Crystal; Case; Functional; Remark; Thermochemical threshold at 0 K [eV]
gas-phase dissociative electron attachment e⁻ + InF3(NHMe2) → InF2(NHMe2)⁻ + F; -; ωB97M-V//ωB97X-D3(BJ); not checked against measurements; 2.42
gas-phase dissociative electron attachment e⁻ + BCl(OEt) → BCl⁻ + OEt; -; PBE0-D3(BJ)//ωB97X-D3(BJ); "not checked against measurements; a structure keeps a stray imaginary mode"; 4.14
the gas-phase dissociative ionization e⁻ + In(O)H → InH + O⁺ + 2 e⁻; -; r²SCAN-D4//ωB97X-D3(BJ); not checked against measurements; 17.27
the gas-phase dissociative electron attachment e⁻ + Ir(OAc)3 → Ir(OAc)2⁻ + OAc; -; r²SCAN-D4//ωB97X-D3(BJ); not checked against measurements; 2.14
gas-phase dissociative electron attachment e⁻ + Ti(NH2)(NMe2)2 → Ti(NMe2)2 + NH2⁻; -; B2GP-PLYP-D3(BJ)//ωB97X-D3(BJ); not checked against measurements; 3.49
gas-phase dissociative ionization e⁻ + EtPO3H2 → CH2P(O)(OH)2 + CH3⁺ + 2 e⁻; parent molecule: ethylphosphonic acid; PBE0-D3(BJ)//ωB97X-D3(BJ); not checked against measurements; 13.77
gas-phase dissociative ionization e⁻ + Zr(OMe) → Zr⁺ + OCH3 + 2 e⁻; -; B2GP-PLYP-D3(BJ)//ωB97X-D3(BJ); "not checked against measurements; spin-contaminated; an atom's spin-orbit lowering may be too small"; 11.35
gas-phase negative ion formation via e⁻ + MoHF5 → MoF5⁻ + H; -; ωB97M-V//ωB97X-D3(BJ); not checked against measurements; -2.29
gas-phase electron-impact dissociative ionization SbCl2 + e⁻ → Cl⁺ + SbCl + 2e⁻; -; CCSD(T)//ωB97X-D3(BJ); not checked against measurements; 16.04
reaction MoHF2(g) + e⁻ → MoF2(g) + H⁻(g); -; CCSD(T)//ωB97X-D3(BJ); not checked against measurements; 1.95
gas-phase DEA pathway from RhCl2(OH) to the fragment anion OH⁻ and its neutral counterpart RhCl2; -; CCSD(T)//ωB97X-D3(BJ); "not checked against measurements; some of this molecule's thresholds have a large triples correction; a ground state's spin is unsure"; 0.52
gas-phase reaction e + Co(SiH3)(CO)3 → CO⁺ + Co(SiH3)(CO)2 + 2e; -; PBE0-D3(BJ)//ωB97X-D3(BJ); "not checked against measurements; the double hybrid and the other functionals disagree; a ground state's spin is unsure"; 15.44
gas-phase dissociative electron attachment e⁻ + GeMe2Cl → GeMeCl⁻ + CH3; -; B2GP-PLYP-D3(BJ)//ωB97X-D3(BJ); not checked against measurements; 0.71
ion-pair production in the gas phase (e + YF3 → YF2⁺ + F⁻ + e); -; ωB97M-V//ωB97X-D3(BJ); not checked against measurements; 9.79
gas-phase negative ion formation via e⁻ + SiH3F → SiH2F⁻ + H; -; B2GP-PLYP-D3(BJ)//ωB97X-D3(BJ); not checked against measurements; 2.57
ion-pair production in the gas phase (e + WF5(SH) → WF4(SH)⁺ + F⁻ + e); -; ωB97M-V//ωB97X-D3(BJ); not checked against measurements; 9.65
the gas-phase dissociative ionization e⁻ + FSO3H → HOSFO + O⁺ + 2 e⁻; parent molecule: fluorosulfonic acid; PBE0-D3(BJ)//ωB97X-D3(BJ); not checked against measurements; 18.16
ion-pair production in the gas phase (e + C2F5COF → CF3CFCFO⁺ + F⁻ + e); parent molecule: pentafluoropropionyl fluoride; ωB97M-V//ωB97X-D3(BJ); not checked against measurements; 11.49
the gas-phase dissociative electron attachment e⁻ + Rh(O2CH)2 → Rh(O2CH)⁻ + O2CH; -; B2GP-PLYP-D3(BJ)//ωB97X-D3(BJ); "not checked against measurements; a ground state's spin is unsure"; 2.95
the gas-phase dissociative ionization e⁻ + SiFCl2 → SiCl2⁺ + F + 2 e⁻; -; B2GP-PLYP-D3(BJ)//ωB97X-D3(BJ); not checked against measurements; 14.14
gas-phase dissociative electron attachment e⁻ + AlHEt → AlH⁻ + C2H5; -; ωB97M-V//ωB97X-D3(BJ); not checked against measurements; 1.53
the gas-phase dissociative electron attachment e⁻ + Cu(OEt) → Cu⁻ + OEt; -; r²SCAN-D4//ωB97X-D3(BJ); "not checked against measurements; a structure keeps a stray imaginary mode"; 1.24
Mo(CO)2⁻ formation from gaseous Mo(CO)3 by electron-induced dipolar dissociation with loss of CO⁺; -; PBE0-D3(BJ)//ωB97X-D3(BJ); not checked against measurements; 15.40
gas-phase dissociative electron attachment e⁻ + GaCpMe2 → GaCpMe⁻ (rearranged) + CH3; -; PBE0-D3(BJ)//ωB97X-D3(BJ); not checked against measurements; 1.49
the gas-phase dissociative electron attachment e⁻ + FeOCl → FeCl⁻ + O; -; CCSD(T)//ωB97X-D3(BJ); "not checked against measurements; some of this molecule's thresholds have a large triples correction; a ground state's spin is unsure"; 3.17
gas-phase electron-impact dissociative ionization e + CH2OH → HOCH⁺ + H + 2e; parent molecule: hydroxymethyl radical; CCSD(T)//ωB97X-D3(BJ); not checked against measurements; 12.34
gas-phase dissociative electron attachment e⁻ + AlH(OMe) → AlH + OCH3⁻; -; CCSD(T)//ωB97X-D3(BJ); not checked against measurements; 1.90
gas-phase dissociative electron attachment e⁻ + GaMe2(hfac) → GaMe2⁻ + hfac; hfac: hexafluoroacetylacetonato; B2GP-PLYP-D3(BJ)//ωB97X-D3(BJ); not checked against measurements; 4.21
gas-phase dissociative ionization e⁻ + Htriaz → (CH3)2CHNHNNC(CH3)2 + H⁺ + 2 e⁻; parent molecule: 1,3-diisopropyltriazene; B2GP-PLYP-D3(BJ)//ωB97X-D3(BJ); this method's mean absolute error is over its lab check's limit; 16.86
gas-phase dissociative ionization e⁻ + WO2H(OiPr) → W(O)H(OiPr) + O⁺ + 2 e⁻; -; r²SCAN-D4//ωB97X-D3(BJ); not checked against measurements; 21.33
gas-phase negative ion formation via e⁻ + IrO2H2 → IrO2H⁻ + H; -; ωB97M-V//ωB97X-D3(BJ); not checked against measurements; -0.17
the gas-phase ion-pair formation e⁻ + VO(OMe) → VO⁺ + OCH3⁻ + e⁻; -; CCSD(T)//ωB97X-D3(BJ); "not checked against measurements; some of this molecule's thresholds have a large triples correction"; 9.84